First-principles data

W diffusion along the Mo(110)/Ti-terminated TiN(111) coincidence interface (14:13 coincidence cell, rotation angle 0.8°, TiN strained by 0.2% and -2.7%) was studied in DFT (PBEsol) (remark: the same calculation in r2SCAN missed its lab check; an idealized interface), where its activation energy for migration of the W–vacancy pair on Mo sites along [$\bar{1}$11] equals 1.36 eV and its activation energy for migration of the W–vacancy pair on Mo sites along [1$\bar{1}$2] equals 1.36 eV. Within DFT (r2SCAN), W diffusion along the Σ3 (110) twist grain boundary in bcc Mo (remark: this method missed its lab check) is found to have an activation energy for migration of the W–vacancy pair on Mo sites along [1$\bar{1}$2] of 1.41 eV and an activation energy for migration of the W–vacancy pair on Mo sites along [1$\bar{1}$$\bar{1}$] of 1.19 eV.